Formula & Space group & System & Method & Remark & Specific surface energy [J m⁻²] \\
\hline
BaCaZr2O6 & Imm2 & (100) surface, 8.8 Å film & MACE-MPA-0 (machine-learned potential) & - & 1.04 \\
Ti2CN & R-3m & (11-20) surface, 9.0 Å film & PET-MAD-S 1.6 (machine-learned potential) & - & 3.54 \\
TaPbSe$_2$(11-20) surface & P-6m2, No. 187 & thickness t = 3.4 Å & PBEsol & - & 0.90 \\
AuZn & P63/mmc & (10-10) surface, 10.2 Å film & PBEsol & - & 0.69 \\
Heusler MnCo$_2$Sb(110) surface & Fm-3m, No. 225 & thickness t = 8.4 Å & LDA & doubtful: it includes the strain energy of another functional's geometry & 1.73 \\
CdSiN$_2$(11-20) surface & R3m, No. 160 & thickness t = 4.8 Å & MACE-MPA-0 (machine-learned potential) & - & 0.70 \\
LaPd$_2$Ge$_2$(100) surface & I4/mmm, No. 139 & thickness t = 4.3 Å & PBEsol & - & 1.29 \\
Li$_2$BiNbO$_6$(11-20) surface & R-3, No. 148 & thickness t = 10.5 Å & r2SCAN & - & 1.09 \\